Calculated properties

Within r2SCAN, Cu$_3$SbS$_4$ (No. 215) (biaxially strained by -3% in the (110) plane, cell otherwise fixed) (remark: doubtful: the cells may differ in a second way, such as a distortion that only some of them made, so their differences needn't come from the stated change) is found to have a d$_{min}$(S–first shell) of 2.377 Å.

GaAlPSb (No. 156) was studied in PBEsol, where its heat of formation equals -0.2 eV per atom.

Mo2NbSnS8 (Amm2) (-1.6% uniaxial strain along [001]) was studied in r2SCAN+D3(BJ), where its DOS near E$_F$ (about ±0.4 eV) equals 0.364 states/eV per atom, its total energy per atom referenced to zero strain equals 1.692 meV per atom and its axial stress under uniaxial loading (tensile positive) equals -1.847 GPa.

LaScOS$_2$ (No. 129) was studied in r2SCAN0, where its calculated minimum direct band gap equals 1.720 eV.